crystal; symmetry; case; method; remark; result
α-As2Te3; C2/m; W on As's site, on the 4i site with 6 Te neighbours at a mean 2.87 Å; r²SCAN+rVV10 with HSE06 band edges; "a charge may not be stable; such peaks were too low in GaN; this method missed its lab check on levels"; emission peak if radiative (electron capture at charge +2) 0.47 eV
amorphous In-Ga-Zn-O (In:Ga:Zn = 1:3:2); -; "O atom (bonded to 2 Ga and 1 Zn; 2.83 Å from the defect) at an O vacancy holding one H (charge -1; as H on metal; the missing O was bonded to 3 Ga; nearest metals Ga at 1.6 Å, Ga at 1.8 Å, Ga at 2.1 Å, Ga at 3.4 Å and Ga at 3.6 Å)"; LAK on r²SCAN geometries; "such values missed their lab check; a learned potential made the glass; metals trap two of the electrons, and in HSE06 such forms are almost never as stable as charge +1"; quadrupole coupling C_Q of ¹⁷O 4.38 MHz
HCl on clean β-Si3N4(10-10); -; undissociated, 0.76 molecules/nm²; RPA+rSE@PBEsol//r²SCAN+rVV10; "not checked against measurements; at best metastable, as a reacted form is lower in r2SCAN+rVV10"; adsorption energy (negative if bound) -0.57 eV
gas-phase reaction GeMe2Cl2 → GeMeCl2 + Me; -; -; ωB97M-V//PBE0-D3(BJ); -; "bond dissociation enthalpy at 298 K 330.6 kJ/mol; Gibbs energy of reaction at 298 K and 1 bar 280 kJ/mol; Gibbs energy of reaction at 500 K and 1 bar 246 kJ/mol; Gibbs energy of reaction at 700 K and 1 bar 212 kJ/mol"
Si27C18O45H54 model of porous organosilicate glass (SiCOH) with two methyls for every three silicon atoms; -; reaction Si-O + H2 → Si-H + H-O of one molecule with one Si-O bond, attack at the Si of one SiO3C1 unit, 1.62 Å bond picked for low saddle-point energy, leaving O shared by 2 Si with a bridging angle of 136°; transition-state theory on r²SCAN+rVV10; "not checked against measurements; the glass is a bond-switching model; may be several orders of magnitude too high; no tunnelling or back reaction"; "log10 of the rate constant in s⁻¹ (once the molecule is beside the bond, 25 °C) -34.6; log10 of the rate per bond in s⁻¹ (in equilibrium with the gas at 1 bar, 25 °C) -36.7"
Ru(hcp)(0001) / a-W5Si3, about 10 Å, melt-quenched / Ru(hcp)(0001); -; most stable of 3 small samples, stacking sequence given bottom to top, close-packed rows aligned; PBEsol + Landauer transport; "the same calculation in r2SCAN missed its lab check on sharp joins of pure metals; a learned potential made the glass"; "specific resistance 2.42 fΩ m²; mean electron reflection probability 80.3 %; Landauer conductance per area 0.3316 ×10¹⁵ S/m²"
isolated Cu adatom on one Ta layer pseudomorphic with W(110); -; -; transition-state theory on r²SCAN+rVV10; "not checked against measurements; the added element's arrangement is assumed"; "rate per path of hopping in the easiest direction (25 °C) 1.5e+07 s⁻¹; rate per path of hopping in the easiest direction (100 °C) 1.5e+08 s⁻¹; rate per path of hopping in the easiest direction (250 °C) 1.9e+09 s⁻¹; rate per path of hopping in the easiest direction (400 °C) 7.8e+09 s⁻¹"
gaseous P(tBu)Cl2; -; name: (tert-butyl)dichlorophosphine; ωB97M-V//ωB97X-D3(BJ); -; "P 3p share of the orbital emptied by vertical ionization 40 %; Cl 3p share of the orbital emptied by vertical ionization 29 %; C 2p share of the orbital emptied by vertical ionization 16 %; P 3s share of the orbital emptied by vertical ionization 10 %; root-mean-square radius of the orbital emptied by vertical ionization 1.9 Å"
gas-phase ion-pair dissociation e⁻ + C2F5I → CF2ICF2⁺ + F⁻ + e⁻; -; parent molecule: pentafluoroiodoethane; B2GP-PLYP-D3(BJ)//ωB97X-D3(BJ); not checked against measurements; thermochemical threshold energy at 0 K 10.29 eV
amorphous In-Ga-Zn-O (In:Ga:Zn = 2:2:1); -; O atom (bonded to 2 In and 1 Ga at 1.91 to 2.10 Å), pristine, quenched model 7; LAK on r²SCAN geometries; "such values missed their lab check; a learned potential made the glass"; quadrupole coupling C_Q of ¹⁷O 4.66 MHz
amorphous In-Ga-Zn-O (In:Ga:Zn = 2:1:1); -; "In atom (bonded to 6 O; 3.75 Å from the defect) at interstitial H (charge -1; as a hydroxyl; nearest metals Ga at 2.4 Å, In at 2.7 Å, In at 2.9 Å, Zn at 2.9 Å and In at 3.1 Å)"; DFT-r2SCAN; "such values missed their lab check, which had only other elements; a learned potential made the glass; the structure isn't a minimum in HSE06; it may ionize in a larger cell; metals trap two of the electrons, and in HSE06 such forms are almost never as stable as charge +1; includes a lasting rearrangement of the glass; the sign means little, as η is near 1"; "quadrupole coupling C_Q of ¹¹⁵In 126 MHz; field-gradient asymmetry η 0.97"
the aqueous equilibrium [Mn(OH)3(H2O)3] ⇌ [Mn(OH)4(H2O)2]⁻ + H⁺; -; -; r²SCAN-D4/SMD//B3LYP-D4 with no outer waters and a literature proton hydration energy; "the same calculation in ωB97M-V/SMD missed its lab check; the method's mean absolute error on like measurements is 4.0 log units; a structure keeps a stray imaginary mode"; pKa at 25 °C 9.6
dissociation of adsorbed MoOBr2 into MoBr2* and O* on Si-terminated Mo3Si(110); -; -; harmonic transition-state theory on optB88-vdW//rev-vdW-DF2; the same calculation in rev-vdW-DF2 missed its lab check on barriers; "log10 of the forward rate constant in s⁻¹ (200 °C) 6.5; log10 of the forward rate constant in s⁻¹ (300 °C) 7.6; log10 of the forward rate constant in s⁻¹ (400 °C) 8.3; log10 of the backward rate constant in s⁻¹ (300 °C, per site at unit coverages) 8.6"
aluminum nitride AlN; P6_3mc, #186; periodically ordered alloy containing 1 P_N per 8 N lattice sites, wurtzite, charge-neutral Al8N7P supercell, space group P3m1, uniaxial tension along [0001], other stress components relaxed; HSE06 on r²SCAN geometries; on a coarse k-mesh that may miss the band edges; band gap (from the highest filled to the lowest empty level, so zero if the guest adds carriers, at r2SCAN's highest stress) 2.37 eV
(001) silicon with a Si4O5N2 overlayer; -; Si dangling bond (backed by three Si, a centre of the Pb family) near the interface, Si side of interface 1, d = 0.9 Å; HISS; "one site in one model; the same calculation in HSE06 failed its lab check"; effective correlation energy U (charge 0) 1.49 eV
the gas-phase ion-pair formation e⁻ + FeH2(CO) → FeH(CO)⁺ + H⁻ + e⁻; -; -; PBE0-D3(BJ)//ωB97X-D3(BJ); "not checked against measurements; a ground state's spin is unsure"; thermochemical threshold energy at 0 K 8.98 eV